Within r²SCAN with HSE06 band edges, the interface between Ru₂Si and BAs (001) (remark: this method failed a lab check: a barrier's change between two contacts on one III–V crystal; this method failed a lab check: a barrier's change between two nitrides or other such compounds on Si or Ge) is found to have an electron Schottky barrier of 1.41 eV and a hole Schottky barrier of 0.353 eV.
Within r²SCAN+rVV10 with HSE06 band edges, Pt (001) on a NaTaO₃ (120) substrate is found to have an electron Schottky barrier of 1.26 eV.
Within r2SCAN, Tm₆Fe₂Al (#71) is found to have a mass density of 8.90 g cm⁻³, a ΔE vs. competing phases of 19 meV per atom and an electronic DOS g(E_F) of 0.69 per eV per atom.
Within r²SCAN+rVV10 with HSE06 band edges, Ia-3 Pr2O3(100) on I4/mmm Ba2SnO4(001) (remark: 4f levels left out) is found to have a valence band offset (Pr₂O₃ relative to Ba₂SnO₄) of -0.154 eV and a conduction band offset (Pr₂O₃ relative to Ba₂SnO₄) of 0.469 eV.